1. CsLi2Ba2MgF9 (space group P63/mmc, hexagonal), compare: mixture: PBE against the same mixture energy in PBE above the mixture of its competing phases 27 meV per atom
2. BiCuSeCl2 (space group Pnma), compare: mixture: PBE against the same mixture energy in PBE above the mixture of its competing phases 48 meV per atom
3. NaCuS (space group P4/nmm, tetragonal), compare: mixture: PBE against the same mixture energy in PBE above the mixture of its competing phases 54 meV per atom
4. BaSrS2 (space group R-3m, rhombohedral), compare: mixture: PBE against the same mixture energy in PBE above the mixture of its competing phases 12 meV per atom
5. CuF3 (space group R-3c), compare: mixture: PBE against the same mixture energy in PBE above the mixture of its competing phases -87 meV per atom
6. Sr2ZrTiO6 (space group I4/m, tetragonal), compare: mixture: PBE against the same mixture energy in PBE above the mixture of its competing phases 13 meV per atom
7. Na6MgS4 (space group P63mc, hexagonal), compare: mixture: PBE against the same mixture energy in PBE above the mixture of its competing phases 4 meV per atom
8. Ti4O5 (space group I4/m, tetragonal), compare: mixture: PBE against the same mixture energy in PBE above the mixture of its competing phases 42 meV per atom
9. Cs2Ce(PO4)2 (space group P-3m1, trigonal), compare: mixture: PBE against the same mixture energy in PBE above the mixture of its competing phases -36 meV per atom
10. Ba3Y2UO9 (space group P63/mmc), compare: mixture: PBE against the same mixture energy in PBE above the mixture of its competing phases 69 meV per atom
11. Ba2Pt3O8 (space group C2/m, monoclinic), compare: mixture: PBE against the same mixture energy in PBE above the mixture of its competing phases 14 meV per atom
12. Rb3Sc2CrO6 (space group C2/m, monoclinic), compare: mixture: PBE against the same mixture energy in PBE above the mixture of its competing phases 93 meV per atom
13. CsInTe3 (space group P21/c, monoclinic), compare: mixture: PBE against the same mixture energy in PBE above the mixture of its competing phases 4 meV per atom
14. SnP (space group P63/mmc, hexagonal), compare: mixture: PBE against the same mixture energy in PBE above the mixture of its competing phases 85 meV per atom
15. PbBe(OH)4 (space group P21, monoclinic), compare: mixture: PBE against the same mixture energy in PBE above the mixture of its competing phases 45 meV per atom
16. CdZrF6 (space group Fm-3m, cubic), compare: mixture: PBE against the same mixture energy in PBE above the mixture of its competing phases -53 meV per atom
17. ZnSc2Se4 spinel, compare: mixture: PBE against the same mixture energy in PBE above the mixture of its competing phases 20 meV per atom
18. LaPrN2 (space group P3m1), compare: mixture: PBE against the same mixture energy in PBE above the mixture of its competing phases 17 meV per atom
19. K2PtBr4 (space group P4/mmm), compare: mixture: PBE against the same mixture energy in PBE above the mixture of its competing phases 7 meV per atom
20. PdSnF8 (space group Imm2, orthorhombic), compare: mixture: PBE against the same mixture energy in PBE above the mixture of its competing phases 33 meV per atom
21. YB12 (space group Fm-3m, cubic), compare: mixture: PBE against the same mixture energy in PBE above the mixture of its competing phases -19 meV per atom
22. ThIrGe (space group Pnma), compare: mixture: PBE against the same mixture energy in PBE above the mixture of its competing phases -16 meV per atom
23. WNiIr (space group P21/m, monoclinic), compare: mixture: PBE against the same mixture energy in PBE above the mixture of its competing phases 25 meV per atom
24. CsLa2I5 (space group I4/mcm), compare: mixture: PBE against the same mixture energy in PBE above the mixture of its competing phases 40 meV per atom
25. Ta7Ni7B2P5 (space group Amm2, orthorhombic), compare: mixture: PBE against the same mixture energy in PBE above the mixture of its competing phases 28 meV per atom
26. Cu2MgO4 (space group Fd-3m, cubic), compare: mixture: PBE against the same mixture energy in PBE above the mixture of its competing phases 107 meV per atom
27. ZrOsP (space group P-62m, hexagonal), compare: mixture: PBE against the same mixture energy in PBE above the mixture of its competing phases 14 meV per atom
28. Ca(ClO4)2 (space group Fddd, orthorhombic), compare: mixture: PBE against the same mixture energy in PBE above the mixture of its competing phases 175 meV per atom
29. ZrSiSb (space group P4/nmm, tetragonal), compare: mixture: PBE against the same mixture energy in PBE above the mixture of its competing phases 32 meV per atom
30. V4C2N (space group C2, monoclinic), compare: mixture: PBE against the same mixture energy in PBE above the mixture of its competing phases 27 meV per atom
31. WNiP (space group P-62m), compare: mixture: PBE against the same mixture energy in PBE above the mixture of its competing phases 33 meV per atom
32. SrMnCl4 (space group I41/a), compare: mixture: PBE against the same mixture energy in PBE above the mixture of its competing phases 9 meV per atom